DFT results

HSE06+D3 run on ordered GaTe0.5S0.5 [R3m, No. 160], -3% uniaxial deformation along [1-100], cell otherwise fixed finished: mean distance to the nearest neighbour = 2.441 Å, shortest distance from Ga to its first shell of neighbours = 2.376 Å, longest distance from Ga to its first shell of neighbours = 2.591 Å
hybrid DFT (HSE06) run on SrSi2-type BaSi2, +2.4% biaxial strain parallel to (001), zero out-of-plane strain finished: mean distance to the nearest neighbour = 2.784 Å, shortest distance from Ba to its first shell of neighbours = 3.399 Å, longest distance from Ba to its first shell of neighbours = 3.460 Å
hybrid DFT (HSE06) run on AuKS2 [Cmcm, No. 63], constrained to the RbAuS2 lattice finished: mean distance to the nearest neighbour = 2.618 Å, mean distance from the K site to its 8 nearest neighbours = 3.547 Å
DFT (r2SCAN) run on wolframite-type MoMnO4, -2.25% biaxial strain parallel to (001), zero out-of-plane strain finished: mean distance to the nearest neighbour = 1.867 Å, shortest distance from Mo to its first shell of neighbours = 1.793 Å, longest distance from Mo to its first shell of neighbours = 2.139 Å
r2SCAN+D3(BJ) run on Te2SbAsCl2 [Cm], on the lattice of Te2BiAsCl2 finished: mean distance to the nearest neighbour = 2.705 Å, mean distance from the Sb site to its 6 nearest neighbours = 2.903 Å
DFT (r2SCAN) run on ScV2 [P6/mmm], +3% biaxial strain in the (0001) plane, other dimensions held finished: mean distance to the nearest neighbour = 2.717 Å, shortest distance from V to its first shell of neighbours = 2.689 Å, longest distance from V to its first shell of neighbours = 3.026 Å
DFT-PBEsol run on TiCr2HfN2 [Pm, No. 6], +2.25% shear deformation between [100] and [010] finished: mean distance to the nearest neighbour = 1.994 Å, shortest distance from Cr to its first shell of neighbours = 1.939 Å, longest distance from Cr to its first shell of neighbours = 1.986 Å
hybrid DFT (HSE06) run on CuBa2LiAs2 [P-6m2, No. 187], constrained to the LiBa2CuP2 lattice finished: mean distance to the nearest neighbour = 2.791 Å, mean distance from the As site to its 3 nearest neighbours = 2.511 Å